DFT results

| Compound | Space group | Theory | Remark | Result |
|---|---|---|---|---|
| CuGaSiSe4 | I-4, no. 82 | r²SCAN | signs depend on the cell's orientation | piezoelectric charge constant (d14) 0.5 pC/N; piezoelectric charge constant (d15) 0.5 pC/N; piezoelectric charge constant (d31) 1.4 pC/N; piezoelectric charge constant (d36) 3.4 pC/N |
| AgZnGaSe3 | Cm, no. 8 | r2SCAN+rVV10 and r2SCAN | signs depend on the cell's orientation | piezoelectric charge constant (d31) -0.1 pC/N; piezoelectric charge constant (d32) 0.3 pC/N; piezoelectric charge constant (d33) -0.7 pC/N; piezoelectric charge constant (d35) -3.6 pC/N |
| BaAg2GeSe2S2 | C2, no. 5 | r2SCAN+rVV10 and r2SCAN | signs depend on the cell's orientation | piezoelectric charge constant (d34) -6.2 pC/N; piezoelectric charge constant (d36) -8.7 pC/N |
| wurtzite BP | - | r²SCAN | signs depend on the cell's orientation | piezoelectric charge constant (d15) 0.7 pC/N; piezoelectric charge constant (d31) 0.3 pC/N; piezoelectric charge constant (d33) -0.7 pC/N |
| Bi2MnPdO6 | R3, no. 146 | r2SCAN+U and HSE06 | signs depend on the cell's orientation | piezoelectric charge constant (d11) -8.2 pC/N; piezoelectric charge constant (d14) -2.2 pC/N; piezoelectric charge constant (d15) 37.0 pC/N; piezoelectric charge constant (d22) 19.1 pC/N; piezoelectric charge constant (d31) 2.1 pC/N; piezoelectric charge constant (d33) 17.0 pC/N |
| La3Cu3Sb4 | I-43d, no. 220 | r²SCAN | signs depend on the cell's orientation | piezoelectric charge constant (d14) -8.6 pC/N |
| CsBiNb2O7 | Pmc21, no. 26 | r²SCAN | signs depend on the cell's orientation | piezoelectric charge constant (d15) 1.8 pC/N; piezoelectric charge constant (d24) 34.0 pC/N; piezoelectric charge constant (d31) -6.1 pC/N; piezoelectric charge constant (d32) 6.9 pC/N; piezoelectric charge constant (d33) 12.5 pC/N |
| Ca4Al3CrSiBO14 | P1, no. 1 | r2SCAN+U and HSE06 | signs depend on the cell's orientation | piezoelectric charge constant (d11) -0.6 pC/N; piezoelectric charge constant (d12) -0.3 pC/N; piezoelectric charge constant (d13) -0.6 pC/N; piezoelectric charge constant (d14) -2.2 pC/N; piezoelectric charge constant (d15) -6.1 pC/N; piezoelectric charge constant (d16) 1.2 pC/N |